Calculated properties

Crystal & Symmetry & Theory & Theoretical minimum vertical band gap [eV] \\
\hline
orthorhombic carbon ditelluride (CTe2) & No. 60 & evGW0@r2SCAN & 2.169 \\